Calculated properties

α-cristobalite SiO2(101) surface with 4.9 single silanol groups per nm², band of the symmetric N-C stretch of CH3 bonded to N (mixed with the rock of CH3 bonded to N; Si-N stretch of N bonded to two C and Si; the higher in wavenumber of 2 such; one mode per cell) at the reacting site after the step O-SiMe3* + SiH(NMe2)3 → O-SiH(NMe2)2* + SiMe3(NMe2) (earlier: SiMe3(NMe2) binds at O-H and loses NMe2 as HNMe2), lateral cell size 1.6 nm² / PBEsol (remark: not checked against measurements; the product may have lower forms; rough, from few k-points) / infrared intensity (per cell, summed over both in-plane directions): 110 km/mol